Calculated properties

With PBEsol on HSE06 geometries, we obtain for Mn on Ga's site next to interstitial H in wurtzite GaN [P63mc] (charge +1, spin 2, about Cs symmetry, nucleus: Mn with 4 N at 1.89 to 2.43 Å, 1 H at 1.94 Å and 2 Ga at 2.72 Å, part of the defect and with the most spin) (remark: not checked against measurements) a manganese-55 quadrupolar coupling constant of -77.6 MHz.

With PBEsol on HSE06 geometries, we obtain for interstitial Mn in zinc-blende SiGe [F-43m] (an ordered alloy, charge 0, spin 3/2, about C3v symmetry, nucleus: Mn with 4 Si at 2.43 to 2.53 Å and 6 Ge at 2.77 to 2.86 Å, part of the defect and with the most spin) (remark: not checked against measurements; the ground state is unsure) a manganese-55 quadrupolar coupling constant of 24.5 MHz.